Simulation summary

W at the Σ17 (410)[001] symmetric tilt grain boundary in fcc Cu, substituting for Cu 2.2 Å from the boundary plane, one solute atom per 0.79 nm² by r2SCAN (remark: this method missed its lab check) => segregation energy from substitutional solution in bulk copper (negative when the solute is bound) -0.23 eV
Ni at the coincidence interface of Cu(001) with TiN(001), one solute atom per 0.83 nm², matched at 13:9 surface cells, rotated by 33.7°, TiN strained by 1.5% and 1.5% by PBEsol (remark: not checked against measurements; an idealized interface, with no sites tried inside the TiN) => E$_{seg}$,min (from a bulk Cu substitutional site, negative if bound) -0.35 eV